Simulation summary

harmonic transition-state theory on optB88-vdW//rev-vdW-DF2 gives the elementary step H2O* + Cl* → HCl* + OH* on Rh(100) (remark: the same calculation in rev-vdW-DF2 missed its lab check on barriers; only an estimate, as no saddle converged; a reactant or product has no intact minimum) a 200 °C forward rate constant per site at unit coverages, log10(k/s⁻¹) of -3.4, a 300 °C forward rate constant per site at unit coverages, log10(k/s⁻¹) of -0.5 and a 400 °C forward rate constant per site at unit coverages, log10(k/s⁻¹) of 1.5. DD-PBE0 on HSE06 geometries gives Ga on Hf's site next to Ta on Hf's site in HfZrO4 (Pc) (polar orthorhombic phase, Hf and Zr in alternate (001) planes, charge -1, spin 1/2, about C1 symmetry, nucleus: Ga with 6 O at 1.94 to 2.24 Å, part of the defect, 3.69 Å from the atom with the most spin) a CQ(⁶⁹Ga) of 8.81 MHz and a Voronoi spin population of the atom of 0.000 electrons.